Calculated properties

We ran r2SCAN+rVV10 on Br12Cd3Rb4Sn [Im-3m] and found that its Rb-site Vzz is 0.58 ×10²¹ V/m², its Rb quadrupolar asymmetry parameter ηQ is 0.00, its magnitude of the Rb quadrupole coupling constant is 1.86 MHz, its highest pure quadrupole resonance frequency of rubidium is 0.930 MHz, its Cd-site Vzz is -2.53 ×10²¹ V/m² and its Cd quadrupolar asymmetry parameter ηQ is 0.00. When BaNaO7ScSi2 [P21/m] is calculated with r2SCAN, the me* is 0.59 m_0.